Computed values

* gaseous MoCl2I3: ωB97M-V//ωB97X-D3(BJ) 2S+1 (ground state) 2
* gaseous Mo(CH3N(CH3)NH)I3: ωB97M-V//ωB97X-D3(BJ) 2S+1 (ground state) 3